Computed values

1. Pt4Pd6LiNi [I4/mmm]: r2SCAN meta-GGA lowest optical phonon at the zone centre (negative if imaginary) 60.60 cm⁻¹
2. LuIrF6 [R-3]: PET-OMat-S (machine-learned potential) (remark: without LO-TO splitting) highest zone-center phonon 632 cm⁻¹
3. In2MnZnF6 [Fm-3m], +1% biaxial strain in the (110) plane: HSE06 hybrid DFT (remark: without LO-TO splitting) highest zone-center phonon 457 cm⁻¹
4. PdCu4 [I4/m], +2.25% uniaxial strain along [001]: MACE-MPA-0 (machine-learned potential) lowest optical phonon at the zone centre (negative if imaginary) 130.3 cm⁻¹
5. MgPb2S2Se [Immm]: r2SCAN meta-GGA formation energy -0.92 eV per atom
6. VTiSiC3 [P3m1]: HISS lowest optical phonon at the zone centre (negative if imaginary) 118.6 cm⁻¹
7. MgTlBi [F-43m]: DFT-LDA formation energy -0.13 eV per atom
8. MoZn2 [R-3m]: PET-MAD-S 1.6 (machine-learned potential) formation energy 0.13 eV per atom